Computed values

We ran PBE on MnFe$_{4}$Pt$_{2}$Co$_{3}$ in #6 and found that its net magnetic moment is 2.04 μB per atom.
When L12 MnZn$_{3}$ (on the lattice of TiZn3) is calculated with PBEsol, the net magnetic moment is 0.70 μB per atom.
We ran PBEsol on Na$_{2}$LiNi$_{3}$O$_{6}$ in #2 (-3% biaxial strain in the (010) plane) and found that its net magnetic moment is 0.25 μB per atom.
We ran HSEsol on VNbSe$_{4}$ in #14 (spins ferromagnetic) and found that its net magnetic moment is 0.33 μB per atom.
We ran r2SCAN on ordered Hf$_{0.5}$Ti$_{0.5}$VS$_{4}$ in #35 and found that its net magnetic moment is 0.17 μB per atom.
When L10 NiFe in #123 (+1.6% uniaxial strain along [001]) is calculated with r2SCAN+rVV10, the net magnetic moment is 1.75 μB per atom. When unstrained Fe0.5Ni0.5 (alloy, Fm-3m) is measured, the saturation moment per atom is 1.56 μB (single crystal, 300 K, disordered, volume magnetization).
When NiPdSi in #216 (on the lattice of PtPdSi) is calculated with PBE, the net magnetic moment is 0.00 μB per atom.
When WMn in #65 is calculated with r2SCAN, the net magnetic moment is 0.82 μB per atom.
When Fe$_{3}$CoNi$_{2}$ in #156 is calculated with MS2, the net magnetic moment is 1.56 μB per atom.
When Mn2GaAl in Pmmm (spins ferromagnetic) is calculated with PBE, the net magnetic moment is 1.20 μB per atom.
We ran PBE on Mo$_{6}$CoIr in #200 (+1.5% biaxial strain in the (111) plane, other dimensions held) and found that its net magnetic moment is 0.26 μB per atom.
When L12 PdCo$_{3}$ (on the lattice of PdCu3) is calculated with PBEsol, the net magnetic moment is 1.40 μB per atom.
We ran PBE+U on Eu$_{2}$Ru$_{3}$Ga$_{5}$ in #72 and found that its net magnetic moment is 1.42 μB per atom.
We ran PBEsol on SbFeO3 in R3c (-0.5% biaxial strain in the (0001) plane) and found that its net magnetic moment is 0.00 μB per atom.
When GdScO3 in Pnma (+3% biaxial strain in the (001) plane) is calculated with PBE, the net magnetic moment is 1.40 μB per atom.
When CoPtPdNi in #47 is calculated with PBE, the net magnetic moment is 0.89 μB per atom.
We ran PW91 on a 2D slab of ordered VSe$_{1.5}$S$_{0.5}$ and found that its net magnetic moment is 0.16 μB per atom.
We ran r2SCAN+rVV10 on VGe$_{3}$ in #223 and found that its net magnetic moment is 0.49 μB per atom.
We ran PBEsol on copper chromium disulfide in #160 (+1% biaxial strain in the (0001) plane) and found that its net magnetic moment is 0.75 μB per atom.
We ran PBE on HfMoWTiO8 in Pm and found that its net magnetic moment is 0.16 μB per atom.
When NiCuAl in #216 (on the lattice of RuCuAl) is calculated with WC, the net magnetic moment is 0.00 μB per atom.
When Sr$_{2}$MnReO$_{6}$ in #225 is calculated with PBE (remark: doubtful), the net magnetic moment is 0.16 μB per atom. In experiments on Sr2MnReO6 (double perovskite, P21/c), the saturation moment per atom is 0.28 μB (4.2 K, at 5 T).
When FeB in Pnma (spins ferromagnetic) is calculated with r2SCAN, the net magnetic moment is 0.89 μB per atom. When FeB (FeB type, Pnma) is measured, the saturation moment per atom is 0.56 μB (bulk magnetic measurements).
We ran r2SCAN on NaVO$_{2}$ in #12 and found that its net magnetic moment is 0.50 μB per atom.